Computed values

Calculations on the reaction Si-O + HF → Si-F + H-O of one molecule with one Si-O bond in densified non-crystalline SiO<sub>2</sub> (transition state for attack on a representative 1.63 Å Si–O bond, attacked Si coordinated by 4 O, leaving O by 2 Si at 131° to that bond) with r2SCAN+rVV10 (remark: the glass is a bond-switching model; the highest of 2 saddles) yield a Bader atomic charge Q of the attacked silicon centre of 3.27 e, a Bader effective charge of the departing O atom of -1.57 e, a net Bader charge on the reacting molecule's F of -0.81 e and a net Bader charge on the transferring H of 0.70 e. Calculations on an O atom (bonded to 2 In and 2 Zn; 2.99 Å from the defect) at interstitial H (charge +1; as a hydroxyl; nearest metals Ga at 2.3 Å, Zn at 2.4 Å, Zn at 2.6 Å, In at 2.8 Å and In at 2.8 Å) in a-InGaZnO<sub>4</sub> with LAK on r2SCAN geometries (remark: such values missed their lab check; a learned potential made the glass; includes a lasting rearrangement of the glass) yield a ¹⁷O NMR quadrupolar coupling parameter C_Q of 0.98 MHz. With PBEsol on HSE06 geometries, we obtain for H at an interstitial site next to a N-for-O substitution in monoclinic hafnium(IV) oxide (charge +1, spin 1/2, on the O site with 3 Hf at a mean 2.08 Å, about C1 symmetry, nucleus: Hf with 6 O at 2.05 to 2.24 Å and 1 N at 2.17 Å, 2.17 Å from the atom with the most spin) (remark: this charge is never the stable one) a Voronoi atomic spin population ρ of -0.008 electrons.